Within PBE+D3(BJ), InGa3Se2S2 [P3m1] is found to have a lattice parameter a of 3.747 Å, a lattice parameter c of 15.95 Å, a density ρ of 4.678 g cm⁻³, an average nearest-neighbour interatomic distance of 2.464 Å, a shortest In nearest-neighbour distance of 2.597 Å and a maximum first-shell In–neighbour separation r_max of 2.614 Å.
ZrCuSi2 [P4/nmm] (-2% biaxial strain in the (001) plane) was studied in r²SCAN, where its lattice parameter a equals 3.614 Å, its lattice parameter c equals 9.284 Å, its density ρ equals 5.778 g cm⁻³, its average nearest-neighbour interatomic distance equals 2.508 Å, its shortest Cu nearest-neighbour distance equals 2.377 Å and its maximum first-shell Cu–neighbour separation r_max equals 2.555 Å.
Within rev-vdW-DF2, TiSnSe₄ [P3̄m1, #164] is found to have a lattice parameter a of 3.710 Å, a lattice parameter c of 12.09 Å, a density ρ of 5.557 g cm⁻³ and an average nearest-neighbour interatomic distance of 2.651 Å.
Within r²SCAN, TiMoGe₂ [P6̄m2, #187] (+1.6% biaxial strain in the (0001) plane) is found to have a lattice parameter a of 3.090 Å, a lattice parameter c of 7.799 Å, a density ρ of 7.443 g cm⁻³, an average nearest-neighbour interatomic distance of 2.623 Å, a shortest Ge nearest-neighbour distance of 2.603 Å and a maximum first-shell Ge–neighbour separation r_max of 3.090 Å.
In the lab, Fe3NiN (Pm-3m) shows a = 3.79 Å (cubic antiperovskite). antiperovskite Fe₃NiN was studied in GGA-PBEsol, where its lattice parameter a equals 3.712 Å, its density ρ equals 7.801 g cm⁻³ and its average nearest-neighbour interatomic distance equals 2.010 Å.
In experiments on Nb4N3 (I4/mmm), a = 4.386, c = 8.683 Å (γ). In experiments on NbN0.75 (alloy, tetragonal, I4/mmm), the density is 8.32 g/cm³ (300 K, 42.9 at.% N). gamma-Nb₄N₃ [I4/mmm, #139] was studied in GGA-PBEsol, where its lattice parameter a equals 4.363 Å, its lattice parameter c equals 8.585 Å, its density ρ equals 8.407 g cm⁻³, its average nearest-neighbour interatomic distance equals 2.158 Å, its shortest Nb nearest-neighbour distance equals 2.146 Å and its maximum first-shell Nb–neighbour separation r_max equals 2.181 Å.
MnFePtNi [Pmmm, #47] (+3% biaxial strain in the (010) plane) was studied in GGA-PBEsol (remark: not the ground state), where its lattice parameter a equals 3.729 Å, its unit cell dimension b equals 3.501 Å, its lattice parameter c equals 3.786 Å, its density ρ equals 12.25 g cm⁻³, its average nearest-neighbour interatomic distance equals 2.557 Å and its shortest Pt nearest-neighbour distance equals 2.557 Å.
Ti₃Mo₃Al₂C₄ [P3m1, #156] (at 5 GPa) was studied in r²SCAN, where its lattice parameter a equals 3.008 Å, its lattice parameter c equals 18.51 Å, its density ρ equals 6.107 g cm⁻³, its average nearest-neighbour interatomic distance equals 2.206 Å, its shortest C nearest-neighbour distance equals 2.062 Å and its maximum first-shell C–neighbour separation r_max equals 2.206 Å.
RuFe [Cmmm, #65] was studied in GGA-PBE, where its lattice parameter a equals 2.855 Å, its unit cell dimension b equals 4.376 Å, its lattice parameter c equals 4.232 Å, its density ρ equals 9.855 g cm⁻³ and its average nearest-neighbour interatomic distance equals 2.553 Å.
Experiment gives MnS (cubic, Fm-3m) a density of 3.99 g/cm³ (theoretical density). Within GGA-PBE, MnS [R3̄m, #166] is found to have a lattice parameter a of 3.642 Å, a lattice parameter c of 8.819 Å, a density ρ of 4.277 g cm⁻³, an average nearest-neighbour interatomic distance of 2.566 Å, a shortest Mn nearest-neighbour distance of 2.566 Å and a maximum first-shell Mn–neighbour separation r_max of 2.566 Å.
Co₃Ni₃Cu₂ [Pmm2, #25] (-1% biaxial strain in the (100) plane) was studied in GGA-PBEsol, where its lattice parameter a equals 2.455 Å, its unit cell dimension b equals 4.837 Å, its lattice parameter c equals 7.064 Å, its density ρ equals 9.500 g cm⁻³, its average nearest-neighbour interatomic distance equals 2.415 Å and its shortest Cu nearest-neighbour distance equals 2.417 Å.
Within DFT-LDA, CsBrF [I4/mmm, #139] is found to have a lattice parameter a of 4.140 Å, a lattice parameter c of 19.31 Å, a density ρ of 4.653 g cm⁻³ and an average nearest-neighbour interatomic distance of 2.529 Å.
Within rev-vdW-DF2, WMoSe₂Te₂ [P3m1, #156] (-1.5% biaxial strain in the (0001) plane) is found to have a lattice parameter a of 3.366 Å, a lattice parameter c of 13.69 Å, a density ρ of 8.565 g cm⁻³, an average nearest-neighbour interatomic distance of 2.604 Å, a shortest Se nearest-neighbour distance of 2.544 Å and a maximum first-shell Se–neighbour separation r_max of 2.551 Å.
Within GGA-PBEsol, Ca₃SiS [P3m1, #156] (at 2 GPa) is found to have a lattice parameter a of 4.528 Å, a lattice parameter c of 7.159 Å, a density ρ of 2.357 g cm⁻³, an average nearest-neighbour interatomic distance of 2.853 Å and a mean radius of the first coordination shell around the calcium site of 3.134 Å.
Eu10RuHg3 [P63/mmc] was studied in PBE+U, where its lattice parameter a equals 10.39 Å and its lattice parameter c equals 10.56 Å.
Pt2GeSi [P4/mmm] (at 8 GPa) was studied in GGA-PBE, where its lattice parameter a equals 2.990 Å, its density ρ equals 13.61 g cm⁻³, its average nearest-neighbour interatomic distance equals 2.629 Å, its shortest Pt nearest-neighbour distance equals 2.554 Å, its maximum first-shell Pt–neighbour separation r_max equals 2.990 Å and its volumetric strain equals -5.510 %.
Co₃ZnF₈ [P2/m, #10] (+1.5% uniaxial strain along [010]) was studied in GGA-PBE, where its lattice parameter a equals 4.708 Å, its unit cell dimension b equals 3.270 Å, its lattice parameter c equals 9.416 Å, its density ρ equals 4.516 g cm⁻³, its average nearest-neighbour interatomic distance equals 2.024 Å and its shortest F nearest-neighbour distance equals 2.016 Å.
CrFeB₄ [P6̄m2, #187] was studied in GGA-PBEsol, where its lattice parameter a equals 2.775 Å, its lattice parameter c equals 6.926 Å, its density ρ equals 5.432 g cm⁻³, its average nearest-neighbour interatomic distance equals 1.866 Å, its shortest Cr nearest-neighbour distance equals 2.121 Å and its maximum first-shell Cr–neighbour separation r_max equals 2.131 Å.
Experimentally, PdTe2 (P-3m1) has a = 4.04 Å (CdI2 type) and a density of 8.3 g/cm³ (Cd(OH)2 (C6) type, single crystal, X-ray density). Within rev-vdW-DF2, CdI2-type PdTe₂ is found to have a lattice parameter a of 4.068 Å, a lattice parameter c of 5.180 Å, a density ρ of 8.089 g cm⁻³ and an average nearest-neighbour interatomic distance of 2.725 Å.
Pd₂GeSi [Pmn2₁, #31] (-0.75% biaxial strain in the (001) plane) was studied in r²SCAN, where its lattice parameter a equals 3.437 Å, its unit cell dimension b equals 5.706 Å, its lattice parameter c equals 6.263 Å, its density ρ equals 8.478 g cm⁻³, its average nearest-neighbour interatomic distance equals 2.468 Å and its shortest Ge nearest-neighbour distance equals 2.506 Å.
K₄SrSe₂F₂ [P4/mmm, #123] (+1.2% uniaxial strain along [001]) was studied in PBE+D3(BJ), where its lattice parameter a equals 4.703 Å, its lattice parameter c equals 14.80 Å, its density ρ equals 2.232 g cm⁻³, its average nearest-neighbour interatomic distance equals 2.766 Å, its shortest K nearest-neighbour distance equals 2.517 Å and its maximum first-shell K–neighbour separation r_max equals 2.517 Å.
As measured, CdO (Fm-3m) has a = 4.695 Å (298 K) and a density of 8.1 g/cm³ (298 K). rocksalt CdO was studied in GGA-PBEsol, where its lattice parameter a equals 4.686 Å, its density ρ equals 8.287 g cm⁻³ and its average nearest-neighbour interatomic distance equals 2.343 Å.
A 2D sheet of MoSSe was studied in GGA-PBE, where its lattice parameter a equals 3.249 Å, its average nearest-neighbour interatomic distance equals 2.458 Å, its height difference Δz between the highest and lowest atoms equals 3.234 Å, its shortest Mo nearest-neighbour distance equals 2.420 Å and its maximum first-shell Mo–neighbour separation r_max equals 2.535 Å.
Within GGA-PBE, CaNi₄O₈ [R3̄m, #166] (-3.6% biaxial strain in the (0001) plane) is found to have a lattice parameter a of 5.533 Å, a lattice parameter c of 17.14 Å, a density ρ of 4.417 g cm⁻³, an average nearest-neighbour interatomic distance of 1.925 Å, a shortest Ni nearest-neighbour distance of 1.880 Å and a maximum first-shell Ni–neighbour separation r_max of 1.954 Å.